diamond (carbon), Sn–Be defect pair (Sn_{C}–Be_{C}), charge -1, spin 1/2, about C3v symmetry, nucleus: C with 4 C at 1.54 Å, 3.95 Å from the atom with the most spin by r2SCAN on HSE06 geometries (remark: in a test radical the isotropic part was over 25% off the all-electron value) -> ¹³C Fermi contact term a 17.8 MHz, axial component b of the carbon-13 hyperfine tensor (A∥ = a + 2b) 0.20 MHz
4H-silicon carbide, N–Be defect pair (N_{C}–Be_{Si}), 4H polytype, charge 0, spin 1/2, on the hexagonal site of C and the hexagonal site of Si, about Cs symmetry, nucleus: C with 3 Si at 1.86 Å, with the most spin by DFT-HSE06 -> ¹³C Fermi contact term a 62.3 MHz, axial component b of the carbon-13 hyperfine tensor (A∥ = a + 2b) 47.9 MHz, Voronoi atomic spin population ρ 0.519 electrons, spin-up minus spin-down s occupation in the atom's PAW sphere 0.018 electrons, Np↑ − Np↓ in the atom's PAW sphere 0.271 electrons